Computed values

Crystal	Theory	Remark	Result
aluminum-doped Si–5% Ge alloy grown at 900 °C with a dopant concentration of 10^19.23 cm⁻³	our DFT code (r2SCAN)	-	log₁₀ of the valence-band hole concentration in cm⁻³ 19.23; log10 of the solid solubility limit in atoms/cm³ 19.45
Li-doped (10^16 cm⁻³) ZnSe alloyed with 50% ZnTe and grown at 1000 °C with an anion share of 0.5	HSE (33% exact exchange) defect energies in mass action	-	log₁₀ of the valence-band hole concentration in cm⁻³ 16.38; compensating charge density (log10 of the value in cm⁻³) 13.89
GaAs, doped with 10^20.65 cm⁻³ Be, grown at 900 °C with anion share 0.4	VASP (PBEsol with hybrid band edges)	-	log₁₀ of the valence-band hole concentration in cm⁻³ 20.15; compensating charge density (log10 of the value in cm⁻³) 20.04; log10 of the solid solubility limit in atoms/cm³ 20.05; dopant supersaturation 0.139 eV
tantalum-doped WS2 containing 20 mol% MoS2, with a dopant concentration of 10^20.7 cm⁻³, after growth in 10^0 bar of hydrogen at 1100 °C and anion share 0.75	VASP (PBEsol)	hydrogen from H2 or its compound with the anion, whichever gives it the lower chemical potential	log₁₀ of the valence-band hole concentration in cm⁻³ 20.70; dopant supersaturation -0.239 eV